HSE06+D3 run on PbThO4 [Pca21] finished: formation energy = -2.42 eV per atom
GGA-PBEsol run on orthorhombic KTaB2O6 [No. 36] finished: formation energy = -2.54 eV per atom
r²SCAN run on L12 LaPd3 finished: formation energy = -0.82 eV per atom
r²SCAN+rVV10 run on tetragonal Na2ZnSiSe3S [No. 115] finished: formation energy = -0.97 eV per atom
r²SCAN+U run on triclinic Cs3Mo2O8 [No. 1] finished: formation energy = -2.05 eV per atom
r²SCAN run on trigonal Ca2Hg3CdO6 [No. 164] finished: formation energy = -1.56 eV per atom
HSE06 run on triclinic AgTiTaO5 [No. 2] finished: formation energy = -2.52 eV per atom
r²SCAN run on orthorhombic Sr3PtHf2O9 [No. 63] finished: formation energy = -2.92 eV per atom
r²SCAN+rVV10 run on rhombohedral AgBiS2 (silver bismuth sulphide) [No. 166] finished: formation energy = -0.33 eV per atom; vs measured: AgBiS2 (phase not stated): formation enthalpy -118.6 kJ/mol (298 K, EMF)
r²SCAN+rVV10 run on NaMo8In [P4/nmm] finished: formation energy = 0.03 eV per atom
r²SCAN+U run on monoclinic Ca2Nd2FeNb3O14 [No. 13] finished: formation energy = -3.22 eV per atom
r²SCAN run on cubic Zr6Pt7Ga16 [No. 225] finished: formation energy = -0.73 eV per atom
r²SCAN run on W2B3 [P63/mmc] finished: formation energy = -0.17 eV per atom
r²SCAN+rVV10 run on NaPb14GdS16 [I4/mmm] finished: formation energy = -0.84 eV per atom
r²SCAN+U run on triclinic Ni8Cr2O11 [No. 2] finished: formation energy = -1.47 eV per atom
r²SCAN run on B2TeSe [R3m] finished: formation energy = 0.01 eV per atom